Calculated properties

reaction H2O* + F* → HF* + OH* on Mo(110) precovered with 10.7 F per nm², cell cross-section 1.12 nm^2
functional: optB88-vdW//rev-vdW-DF2
remark: the same calculation in rev-vdW-DF2 missed its lab check on clean surfaces' barriers; the layer rearranges into a higher form than its reference, and a lower one may exist; the layer has a lower arrangement that the search missed
reaction barrier referenced to the separately adsorbed reactants: 0.77 eV

adsorbate-free (100) surface of Si0.5Ge0.5 with p(2×2)-ordered tilted dimers, surface Ge atom (bonded to 2 Si and Ge; level with the surface's top heavy atom; one of 2 alike)
functional: HSE06 ΔSCF on r²SCAN+rVV10 geometries
remark: one random arrangement of the alloy; a 3p hole stands in for the 3d one
Ge 3d5/2 core-electron binding energy (CEBE) relative to vacuum after calibration to a single measured line: 33.45 eV
Ge 3d5/2 BE shift from the substrate signal: -0.49 eV

pair of neutral Ti and Au atoms in vacuum, lowest state identified, spin-unrestricted SCF
functional: scalar-relativistic r²SCAN
2M_S at R = 2.2 Å: 3

gas-phase reaction InEt3 → InHEt2 + C2H4
functional: r²SCAN-D4//PBE0-D3(BJ)
remark: not checked against measurements
Δ‡H at 298 K (one step): 122.8 kJ mol⁻¹